PET-OMAD-S (machine-learned potential) gives a (11-20)-oriented 2H-GaAs surface (6.1-Å-thick slab) a surface energy σ of 0.60 J/m². Measurements on GaAs (F-43m) find a surface energy of 0.87 J/m² ((110) face, fracture energy, fracture experiments).
DFT-PBEsol gives a (11-20)-oriented Si$_2$CGe surface (space group R3m, rhombohedral) (6.9-Å-thick slab) (remark: doubtful: it includes the strain energy of another functional's geometry) a surface energy σ of 0.78 J/m².
PBEsol+D3(BJ) gives the (0001) surface of InCu3O2 (space group R-3m) (16.2 Å film) (remark: doubtful: it includes the strain energy of another functional's geometry) a surface energy σ of 0.46 J/m².
PBE+D3(BJ)+U predicts that the (110) surface of chalcopyrite CuInSe2 (space group I-42d) (6.2 Å film) (remark: doubtful: it includes the strain energy of another functional's geometry) has a surface energy σ of 0.55 J/m².
CHGNet 0.3.0 (machine-learned potential) predicts that a (11-20)-oriented AuGaSTe surface (space group R3m, rhombohedral) (4.3-Å-thick slab) has a surface energy σ of -0.04 J/m².
SevenNet-l3i5 (machine-learned potential) gives the (11-20) surface of Mg3STe2 (space group P3m1) (10.9 Å film) a surface energy σ of 0.26 J/m².
DFT-PBEsol predicts that a (110)-oriented rock-salt BaS surface (6.8-Å-thick slab) has a surface energy σ of 0.79 J/m².
rev-vdW-DF2 gives the (110) surface of MgGeP2 (space group I-42d) (4.1 Å film) (remark: doubtful: it includes the strain energy of another functional's geometry) a surface energy σ of 0.77 J/m².
DFT-PBE gives a (110)-oriented PbSnO$_2$ surface (space group Imma, orthorhombic) (7.9-Å-thick slab) a surface energy σ of 0.35 J/m².
DFT-r2SCAN gives a (111)-oriented Ni surface (4.1-Å-thick slab) a surface energy σ of 2.13 J/m². Measurements on Ni (Fm-3m) find a mean surface energy of 1.81 J/m² (at the melting point).
SevenNet-0 (machine-learned potential) predicts that a (100)-oriented HfNi$_2$Si$_2$ surface (space group I4/mmm, tetragonal) (3.8-Å-thick slab) has a surface energy σ of 1.87 J/m².
DFT-PBEsol predicts that the (010) surface of PdSeS (space group P212121) (8.7 Å film) has a surface energy σ of 0.62 J/m².
DFT-r2SCAN gives a (111)-oriented Pd$_3$In surface (space group Pm-3m, cubic) (4.5-Å-thick slab) (remark: doubtful: it includes the strain energy of another functional's geometry) a surface energy σ of 1.25 J/m².
vdW-DF-cx gives a (11-20)-oriented ferroelectric LiNbO$_3$ surface (10.3-Å-thick slab) (remark: doubtful: it includes the strain energy of another functional's geometry) a surface energy σ of 1.35 J/m².
DFT-PBE predicts that the (010) surface of TaVO5 (space group P21/m) (5.6 Å film) (remark: doubtful: the cells may differ in a second way, such as a distortion that only some of them made, so their differences needn't come from the stated change) has a surface energy σ of 0.44 J/m².
DFT-PBEsol gives the (11-20) surface of TiW2 (space group P-3m1) (6.7 Å film) a surface energy σ of 3.01 J/m².